Simulation summary

Task: estimate the PBEsol+DMFT result for layered perovskite distrontium ruthenate (pressurized to 5 GPa).
Answer: calculated E_gap 0.00 eV

Task: estimate the PBEsol result for AgCu₂O₄ (space group P2/m).
Answer: electronic DOS in a window of about ±0.4 eV centered on the Fermi energy 0.426 states/eV per atom and relative energy taking the P1̄ atomic ordering with 67% unlike-species pairs as zero 28.07 meV atom⁻¹

Q: What does SevenNet-l3i5 (machine-learned potential) give for MgMnSn₂O₆ (space group R3)?
A: The G_Hill is 57.90 GPa, the aggregate Young's modulus Y (VRH) is 152.5 GPa, the elastic stiffness constant C11 is 251.8 GPa, the elastic stiffness constant C12 is 123.3 GPa, the elastic stiffness constant C13 is 82.58 GPa and the elastic stiffness constant C33 is 191.7 GPa.

Task: estimate the PBEsol result for Mn₆Al₂O (space group P3̄m1).
Answer: net magnetization 1.02 Bohr magnetons per atom

Task: estimate the PBEsol result for CuAgF₂ (space group Pmma).
Answer: calculated E_gap 0.00 eV

Q: What does LDA give for VMnIrAu (space group Pmmm) (remark: doubtful)?
A: The average volume per atom is 13.5 A^3/atom.

Q: What does r²SCAN give for CoNiAgAl₃ (space group I4/mmm) (I4/mmm ordered phase, 80% dissimilar pairs)?
A: The electronic DOS in a window of about ±0.4 eV centered on the Fermi energy is 0.479 states/eV per atom and the relative energy taking the I4/mmm atomic ordering with 100% unlike-species pairs as zero is -5.905 meV atom⁻¹.

Task: estimate the r²SCAN result for Mg3Cd2HgSe6 (space group P3m1) (at 8 GPa).
Answer: directionally averaged hole effective mass (harmonic mean) 0.400 mₑ